| compound | symmetry | system | theory | remark | distance between Au and its nearest neighbor Ge in the -1 charge state [Å] |
|---|---|---|---|---|---|
| diamond-cubic Ge | Fd-3m, #227 | Au_i defect | DD-RSH-CAM | the guest may have taken a host atom's site | 2.34 |